Computed values

1. LaMnSiN in P4/nmm, #129: LDA C13 107.7 GPa, C33 312.0 GPa, C44 68.85 GPa, maximum spin magnetic moment on a single atom 1.278 μB, E_MCA (positive: easy axis, negative: easy plane) 0.018 meV per atom, K_u 0.189 MJ/m³
2. ScZrNi4Al2 in P-6m2: r2SCAN atomic volume 14 A^3/atom
3. SrMgGa4 in P6/mmm: SCAN+rVV10 electronic DOS in a window of about ±0.2 eV centered on the Fermi energy 0.426 states/eV per atom
4. B4N3P in Amm2, #38: r2SCAN atomic volume 7 A^3/atom
5. Al3GaNPAs2 in Cm, #8: LAK ΔH_f -0.6 eV/atom
6. RbInTe in Cmcm, #63: PET-OMat-S (machine-learned potential) ΔH_f -0.7 eV/atom
7. K3SeF in Pm-3m, #221, on the lattice of K3TeF: HSE06@PBE theoretical smallest direct gap 2.866 eV
8. SrLaGaO4 in I4mm, #107: HSE06 (remark: doubtful: it includes the strain energy of another functional's geometry) ΔH_f -2.9 eV/atom
9. CdZn4Se3Te2 in Cm, #8: r2SCAN+rVV10 electron band mass 0.11 m_e
10. WSe2 in P-6m2, #187, at 4 GPa: GFN1-xTB (tight binding) electron band mass 0.55 m_e
11. Zr3Mn2Cu in Cmmm, #65: r2SCAN (remark: doubtful: a missing or small moment may come from starting with too little spin, or none) ΔH_f 0.0 eV/atom
12. IrAuS4 in P2/m, +2.25% biaxial strain in the (001) plane: r2SCAN (remark: doubtful) electron band mass 0.52 m_e
13. La2Zn2Cu in C2/m: PBEsol electronic DOS in a window of about ±0.2 eV centered on the Fermi energy 0.801 states/eV per atom, Voigt–Reuss–Hill shear modulus 15.92 GPa, E_VRH 43.60 GPa, Poisson's ratio ν_H in the Hill approximation 0.369, longitudinal sound velocity v_l (polycrystalline) 3.297 km/s, polycrystalline shear wave velocity 1.501 km/s
14. Mg6RhPt5 in Cmmm, #65, -4.5% uniaxial strain along [010]: PBEsol atomic volume 15 A^3/atom
15. MoCr2Ge in Ama2, #40: MS2 electronic DOS in a window of about ±0.2 eV centered on the Fermi energy 0.669 states/eV per atom
16. Mo6SnSi in P4/mmm: MS0 electronic DOS in a window of about ±0.2 eV centered on the Fermi energy 0.758 states/eV per atom